Simulation summary

Mg5Ag6Ge [Immm, No. 71] was studied in r²SCAN, where its heat of formation equals -0.13 eV atom⁻¹.

Sr2HIO6 [P1, No. 1] was studied in r²SCAN, where its heat of formation equals -1.75 eV atom⁻¹.

Ag3Mo3O9(AsO4) [P-1, No. 2] was studied in r²SCAN, where its heat of formation equals -1.55 eV atom⁻¹.

Within r2SCAN+rVV10, AuSn2Sb [R3m, No. 160] is found to have a heat of formation of 0.01 eV atom⁻¹.

Within r²SCAN, Zn6P5 [R-3c, No. 167] is found to have a heat of formation of -0.19 eV atom⁻¹.

SrGdAgTe3 [Cmcm, No. 63] was studied in r2SCAN+rVV10, where its heat of formation equals -1.41 eV atom⁻¹.

RbK2Cu2Cl6 [C2/m, No. 12] was studied in r2SCAN+rVV10, where its heat of formation equals -1.55 eV atom⁻¹.

Within r2SCAN+rVV10, C18H20N2O4S2 [P-1, No. 2] is found to have a heat of formation of -0.17 eV atom⁻¹.

Within r2SCAN+rVV10, HgSO4·3H2O [Cc] is found to have a heat of formation of -1.11 eV atom⁻¹.

Within r2SCAN+rVV10, Ag3AlTe3 [P2_1/c, No. 14] is found to have a heat of formation of -0.17 eV atom⁻¹.

Within r²SCAN, SrMg2Au2In [P-3m1] is found to have a heat of formation of -0.57 eV atom⁻¹.

NaZn3F7 [C2/c, No. 15] was studied in r²SCAN, where its heat of formation equals -2.61 eV atom⁻¹.